Calculated properties

AgSbSe$_3$ [C2/m, No. 12] | PET-OMat-S (machine-learned potential) | cell volume per atom 28.2 Å³/atom
Pt$_4$Ru$_5$ [I4/mmm, No. 139] | DFT-PBEsol | cell volume per atom 14.0 Å³/atom